Simulation summary

Calculations on a surface Si atom (bonded to 3 N, and to F of the adsorbate; 0.2 Å below the adsorbate-free surface's top heavy atom; one of 2 alike) beside reacted XeF2 (split into Xe (on Si) and 2 × F (on Si)) on pristine (0001) facet of β-phase Si3N4 (adsorbate coverage of 0.67 per nm²) with PBEsol ΔSCF on r²SCAN+rVV10 geometries (remark: its lab check passed, but had no case like this; the surface is metastable, as it has a lower form; other products may be lower; functionals disagree widely) yield a Si 2p3/2 core-level binding energy (CLBE, from the surface's pre-adsorption vacuum level, aligned to one measured peak) of 106.63 eV and a Si 2p3/2 relative binding energy (substrate line set to zero) of -0.10 eV.

With transition-state theory on r²SCAN+rVV10, we obtain for the reaction Ge-Se + HF → Ge-F + H-Se of one molecule with one Ge-Se bond in non-crystalline GeSe (single site chosen for a low-energy product: bond length 2.4 Å, Ge under attack with 4 Se neighbors, departing Se with 2 Ge neighbors and a bond angle of 94°) (remark: not checked against measurements; a learned potential made the glass; other bonds change too; no tunnelling or back reaction) a log₁₀ A (pre-exponential factor A in s⁻¹, with zero-point correction, 25 °C) of 13.8, a log10 of the reaction rate constant k in s⁻¹ at 400 °C, starting from the molecular precursor state beside the bond of 6.9, a log10 of the reaction rate per bond in s⁻¹ at 400 °C, in equilibrium with the gas at 1 bar of 1.3, a log₁₀ A (pre-exponential factor A in s⁻¹, with zero-point correction, 400 °C) of 12.9, a log10 of the reaction rate constant k in s⁻¹ at 900 °C, starting from the molecular precursor state beside the bond of 9.2 and a log10 of the reaction rate per bond in s⁻¹ at 900 °C, in equilibrium with the gas at 1 bar of 3.2.

Calculations on an O atom (neighbours Ga at 1.92 Å (which has 4 O), Zn at 1.98 Å (4 O), In at 2.13 Å (5 O), Ga at 2.17 Å (5 O); 2.05 Å from the defect) at an O vacancy with one H 3.4 Å away (charge 0; as H on metal; the missing O was bonded to 2 In and 2 Ga; the metals nearest to the vacant site are In at 2.2 Å, In at 2.3 Å, Zn at 2.4 Å, In at 2.7 Å and Ga at 3.2 Å) in amorphous In-Ga-Zn oxide (In:Ga:Zn = 2:3:1) with DFT-r2SCAN (remark: not checked against measurements; a learned potential made the glass; this form is never the stable one in HSE06) yield an isotropic hyperfine interaction constant of the ¹⁷O nucleus of -47.5 MHz, a principal ¹⁷O HFCC (smallest in magnitude) of -41.2 MHz, a principal value of A(¹⁷O) with the second-largest magnitude of -41.6 MHz and a largest-magnitude principal value of the ¹⁷O hyperfine tensor of -59.7 MHz.

Calculations on H transport along the coincidence interface of Rh(111) with TaN(0001) of WC type, N-terminated (16:13 heterointerface supercell, azimuthal angle 13.9°, misfit strain of 1.5% and 1.5% accommodated in TaN) with RPBE (remark: the same calculation in r2SCAN missed its lab check; an idealized interface) yield an energy of substitutional H relative to the lowest-energy H configuration there of 0.00 eV and a relative stability of the H interstitial (energy above the lowest-energy H state there) of 0.20 eV.

With rev-vdW-DF2, we obtain for CH3OH* dissociating to CH2OH* + H* on Ru(0001) at 1.9 chd/nm² (1.59 nm² cell, chd: 1,3-cyclohexadiene) (remark: not checked against measurements) an energy change of the surface reaction, each species adsorbed on its own of -0.14 eV.

With r²SCAN+rVV10, we obtain for the band of the Hf-N stretch of N bonded to two C and Hf (mixed with the symmetric Hf-C stretch of CH bonded to two C and Hf; the lower in wavenumber of 2 such; one mode per cell) at the reacting site after the step HfCp(NMe2)3 → Hf(C5H5)(NMe2)2* + NMe2* on p(2×2) asymmetric-dimer phase of bare Si(100) (cell area 1.2 nm²) (remark: the product may have lower forms) a ν̃_harm of 302 cm⁻¹ and a harmonic wavenumber with deuterium substituted for hydrogen of 275 cm⁻¹.

Calculations on a recoiling S atom in MoS2 (2H polytype, bonded to 3 Mo, 150-atom cell at 0 K, at r2SCAN+rVV10's lattice, kicked about 3° off [10-10], 65° from pointing at a bonded neighbour, on a line that passes 1.4 Å from the Mo atom 3.7 Å ahead, one trajectory after a recoil of 15.7 eV) with r²SCAN molecular dynamics yield a time of maximum E_pot of 81.8 fs, a PKA displacement at the potential energy maximum of 3.55 angstrom, a Mo–Mo distance of closest approach in the simulation cell of 2.74 angstrom, a minimum Mo–S distance reached in the cell of 2.05 angstrom and a S–S distance of closest approach in the simulation cell of 1.79 angstrom.

Calculations on interstitial Cr in NiSi [Pnma] with optB86b-vdW on r²SCAN geometries (remark: not checked against measurements; it pushes an atom of Ni off its site) yield an E_sol(Cr) vs. bulk Cr of 1.80 eV.